DFT results

With GGA-PBEsol, we obtain for the (11-20) surface plane of BaPd2Au (R-3m) (9.2 Å film) a DOS within ~0.2 eV of EF of 0.397 states/eV per atom.

Experiment gives undoped CrSi2 (P6222) a band gap of 0.3 eV (approximate value). With GGA-PBEsol, we obtain for Cd on the Si site in C40 CrSi2 (P6_222) (2.08% Cd) a calculated width of the largest electronic gap close to EF of 0.270 eV and a calculated E_LUMO − E_HOMO of 0.000 eV.